Computed values

GeSe (amorphous), reaction Ge-Se + HF → Ge-F + H-Se of one molecule with one Ge-Se bond, product state, one 2.4 Å Ge–Se bond chosen for a low-energy product, attacked Ge bonded to 4 Se, leaving Se bonded to 2 Ge at 94° to the reacting bond by r²SCAN+rVV10 (remark: a learned potential made the glass) → distance of the departing selenium atom from the attacked germanium atom 3.98 Å, d(Ge–F) between the attacked atom and the F from the molecule 1.76 Å, F–H distance (F from the molecule, H the transferred atom) 3.54 Å, separation between the departing selenium and the hydrogen being transferred 1.50 Å